First-principles data

SG4 gives the neutral Ir$_{i}$ defect in Ge$_4$IrRh$_3$ [Pm] (32-atom cell, from the pure elements) (remark: doubtful: it includes the strain energy of another functional's geometry) a formation energy of 1.88 eV. r2SCAN predicts that the neutral Ge$_{Ag}$ defect (site 1 of 2) in Ag$_2$GaGeTe$_4$ [I$\bar{4}$] (32-atom cell, from the pure elements) has a formation energy of 1.41 eV. r2SCAN gives the neutral He$_{i}$ defect in lutetium disilicate (Lu$_2$Si$_2$O$_7$) [P2$_1$/c] (44-atom cell, from the pure elements) a formation energy of 0.78 eV. HSE06 gives a neutral V vacancy in Li7VN4 [P42/nmc] (48-atom cell, from the pure elements) (remark: doubtful: it includes the strain energy of another functional's geometry) a formation energy of 13.45 eV. OFR2 predicts that the neutral V$_{Ga}$ defect in Ag$_2$Ga$_2$STe$_3$ [C2] (32-atom cell, from the pure elements) (remark: doubtful: it includes the strain energy of another functional's geometry) has a formation energy of 2.81 eV. r2SCAN predicts that the neutral V$_{Fe}$ defect in AsFeTa [Pnma] (24-atom cell, from the pure elements) has a formation energy of 0.05 eV. PBEsol predicts that the neutral Te$_{i}$ defect in AlCsTe$_3$ [P2$_1$/c] (40-atom cell, from the pure elements) has a formation energy of 0.49 eV. HSE06+D3(BJ) gives the neutral V$_{Ge}$ defect (site 1 of 2) in GeNO$_2$ [Pm] (32-atom cell, from the pure elements) (remark: doubtful: it includes the strain energy of another functional's geometry) a formation energy of 12.47 eV. optB86b-vdW gives the neutral V$_{Zr}$ defect (site 2 of 2) in N$_6$WZr$_3$ [Cmc2$_1$] (40-atom cell, from the pure elements) (remark: doubtful: it includes the strain energy of another functional's geometry) a formation energy of 7.94 eV. LDA predicts that the neutral V$_{Al}$ defect in Al$_2$CNSc$_6$ [Fm$\bar{3}$m] (40-atom cell, from the pure elements) (remark: doubtful: it includes the strain energy of another functional's geometry) has a formation energy of 4.03 eV. PBEsol predicts that the neutral V$_{F}$ defect (site 2 of 4) in BaF$_8$Fe$_2$ [C2] (33-atom cell, from the pure elements) has a formation energy of 3.16 eV. HSE06 predicts that the neutral V$_{Se}$ defect (3-fold site) in a sheet of Bi$_2$SSe$_2$ (35-atom cell, from the pure elements) has a formation energy of 1.70 eV. r2SCAN predicts that the neutral V$_{Pt}$ defect in CNiPtY$_2$ [P4/mmm] (30-atom cell, from the pure elements) has a formation energy of 2.23 eV. r2SCAN predicts that the neutral V$_{Cl}$ defect in ClI$_2$Ti [Ama2] (32-atom cell, from the pure elements) (remark: doubtful: it includes the strain energy of another functional's geometry) has a formation energy of 2.73 eV. HSE06 predicts that a neutral O vacancy (site 2 of 4) in HfVSi2O7 [C2] (33-atom cell, from the pure elements) has a formation energy of 5.95 eV. SCAN+rVV10 predicts that the neutral V$_{Al}$ defect in AlLaO$_8$Ta$_2$ [Cm] (48-atom cell, from the pure elements) (remark: doubtful: it includes the strain energy of another functional's geometry) has a formation energy of 10.02 eV. r2SCAN predicts that the neutral Ge$_{i}$ defect in CaGeMg [P4/nmm] (48-atom cell, from the pure elements) has a formation energy of 1.66 eV. LDA predicts that the neutral V$_{Sb}$ defect in AsGaIn$_2$Sb$_2$ [I$\bar{4}$m2] (30-atom cell, from the pure elements) (remark: doubtful: it includes the strain energy of another functional's geometry) has a formation energy of 2.48 eV. MACE-MPA-0 (machine-learned potential) predicts that the neutral Al$_{Ag}$ defect in AgAl$_2$Ti [I$\bar{4}$m2] (36-atom cell, from the pure elements) has a formation energy of -0.84 eV. HSE06 gives the neutral V$_{Pt}$ defect (next to 3 Al and 6 U) in AlPtU [P$\bar{6}$2m] (27-atom cell, from the pure elements) (remark: doubtful: it includes the strain energy of another functional's geometry) a formation energy of 7.74 eV. HSE06 predicts that a neutral Be-on-W antisite in C14 Be2W [P63/mmc] (36-atom cell, W-rich) (remark: doubtful: it includes the strain energy of another functional's geometry) has a formation energy of 3.07 eV. HSE06+D3(BJ) gives a neutral H interstitial in Hf3PtSe8 [C2/m] (36-atom cell, from the pure elements) (remark: doubtful: it includes the strain energy of another functional's geometry) a formation energy of 0.88 eV. r2SCAN gives the neutral Va$_{V}$ defect in Mn$_4$MoV [F$\bar{4}$3m] (24-atom cell, from the pure elements) a formation energy of 3.47 eV. PBEsol predicts that the neutral V$_{In}$ defect (next to 2 As and 2 N) in Al$_2$As$_3$In$_2$N [Amm2] (32-atom cell, from the pure elements) has a formation energy of 2.01 eV.